First-principles data

r²SCAN predicts that interstitial O at the L1_2 Al$_{3}$Sc Σ5 (310)[001] symmetric tilt grain boundary (0.95 solutes per nm² of boundary) has a minimum O-Al distance of 1.80 Å, a minimum O-Sc distance of 2.05 Å and an extra boundary-normal displacement of the grains compared with the clean boundary (positive = expansion) of 0.04 Å.

optB88-vdW//rev-vdW-DF2 predicts that the RuO$_{3}$(OH)* + H* → RuO$_{3}$* + H$_{2}$O* step on the (10$\bar{1}$1) surface of Ru (remark: the same calculation in rev-vdW-DF2 missed its lab check; a bond is so stretched that an adsorbate may be little more than its pieces; the saddle is only one stage's, and another may be higher; the barrier may be far too high, as the path may not begin at the reactant's lowest pose; the path may not begin at the reactant's pose; DFT didn't follow the whole path) has an E$_{act}$ vs. separately adsorbed reactants of 1.14 eV.

transition-state theory on HSE06-D3(BJ)//r2SCAN+rVV10 predicts that the reaction Si2H6 → SiH3* + SiH3* on bare Si(100), with buckled dimers (p(2×2)) (1.18 nm² cell, gas at 10 Pa) (remark: r2SCAN+rVV10 missed its lab check on sticking probabilities; a lower path may exist; an approximate top, which may be no true saddle) has a log10(net TOF / s⁻¹) at 150 °C, without competing reactions of 1.5, a log10(net TOF / s⁻¹) at 250 °C, without competing reactions of 1.4, a log10(net TOF / s⁻¹) at 350 °C, without competing reactions of 1.4 and a log10(net TOF / s⁻¹) at 450 °C, without competing reactions of 1.4.

HSE06 ΔSCF on r2SCAN+rVV10 geometries predicts that a C atom (in C3H6O; bonded to 3 H and C; 0.2 Å above the adsorbate-free surface's top heavy atom) of reacted acetone (inserted into a surface Si-O bond) on dried amorphous SiO$_{2}$ substrate with exposed, strained silicon sites and 1.4 × 10¹⁴ free OH groups per cm² (adsorption density 0.69 nm⁻²) (remark: not checked against measurements; one small patch, and a learned potential made the glass; the surface is metastable, as it has a lower form; other products may be lower) has a core-level C 1s binding-energy shift (relative to C bonded to 3 H and C in gaseous acetone) of -0.59 eV.

harmonic transition-state theory on r2SCAN+rVV10//rev-vdW-DF2 gives the reaction SiH2OH* → SiH2* + OH* on Mo(111) (remark: the same calculation in rev-vdW-DF2 missed its lab check on barriers) a log10 of the rate constant of the forward reaction in s⁻¹ at 200 °C of 6.6, a log10 of the rate constant of the forward reaction in s⁻¹ at 300 °C of 7.9, a log10 of the rate constant of the forward reaction in s⁻¹ at 400 °C of 8.7 and a log10 of the reverse rate constant in s⁻¹ at 300 °C, per site at unit coverages of 6.0.

r2SCAN on r2SCAN+rVV10 geometries predicts that a C atom (in C13H17Hf; bonded to 3 H and Hf) of the adsorbed product of the step O-H* + Hf(MeCp)2Me(OMe) → O-Hf(MeCp)2Me* + MeOH on HfO$_{2}$($\bar{1}$11) (monoclinic, hydroxylated, 2.3 terminal OH nm⁻² + 2.3 bridging OH nm⁻²) (adsorption density 0.76 nm⁻²) (remark: the product may have lower forms) has a net Bader charge of the carbon atom in the ground state of -0.47 e, a Bader charge on C in the core-hole state, including the charge of the hole of -1.26 e and a Bader electron gain ΔN of the adsorbate in response to core ionization (overestimates the transferred charge) of 0.15.

r2SCAN+rVV10 predicts that the reaction N-H* + Hf(MeCp)2Me(OMe) → N-Hf(MeCp)2(OMe)* + CH4 (Hf(MeCp)2Me(OMe) = methoxo(methyl)bis(methylcyclopentadienyl)hafnium) at a full inhibitor layer of acetylacetone (enol) (bound by Hacac + NH2* → C5H7O2* + NH3; 3.4 per nm²) on a-Si$_{3}$N$_{4}$ with an areal density of 4.3 per nm² for NH$_{2}$ and 4.3 per nm² for NH (surface cell area 1.16 nm²) (remark: not checked against measurements; from a constrained structure, not a true saddle; its edge-sharing tetrahedra may be unusually reactive; one patch of a glass that a learned potential made; the slab has a lower form) has an E$_{TS}$ − E(separated reactants) of 7.01 eV, an E$_{TS}$ − E$_{IS}$, with the adsorbed state as initial state (IS) of 7.82 eV and a ΔE$_{TS}$ = E$_{TS}$(with inhibitor) − E$_{TS}$(without inhibitor), best site on each surface of 6.99 eV.

RPBE predicts that SiC (P63mc) (4H polytype, in shear on (11-20) along [0001], other stresses relaxed) has a shear component of the Cauchy stress at an imposed shear strain of 21% of 29.5 GPa, a shear component of the Cauchy stress at an imposed shear strain of 24.5% of 33.1 GPa, a shear component of the Cauchy stress at an imposed shear strain of 28% of 35.9 GPa and a shear component of the Cauchy stress at an imposed shear strain of 31.5% of 38.3 GPa.

HSE06-D3//r2SCAN+rVV10 predicts that P(NMe2)3 adsorbed on hydroxylated α-Al2O3(0001), with 15.3 bridging OH per nm² (undissociated, 0.73 molecules/nm²) (remark: not checked against measurements) has an adsorption energy (negative if bound) of -1.03 eV.

HSE06 on r2SCAN geometries gives an In atom (bonded to 5 O; 2.21 Å from the defect) at an O vacancy (charge +2; the missing O was bonded to 3 In; nearest metals In at 2.1 Å, In at 2.2 Å, In at 2.2 Å, Zn at 3.0 Å and In at 3.2 Å) in InGaZnO$_{4}$ in the amorphous state (remark: such values missed their lab check, which had only other elements; a learned potential made the glass) a C_Q (e²qQ/h) of ¹¹⁵In of -252 MHz.

rev-vdW-DF2 gives c-C(CH$_{2}$CH$_{3}$)CH$_{2}$CH$_{2}$CH$_{2}$CH$_{2}$/Ni(111) (remark: this method missed its lab check; some starts fell apart, so it may be short-lived) a formation energy referenced to gas-phase CH$_{4}$ and H$_{2}$ of 4.89 eV.

LDA predicts that wurtzite GaN with Li on 12.5% of the cation sites and Hf on 25% of the cation sites (stress-free, one quasi-random Ga30Hf12Li6N48 cell) (remark: not checked against measurements) has a clamped static relative permittivity perpendicular to the c axis of 10.97 and a c-axis static dielectric constant, strain-clamped of 18.33.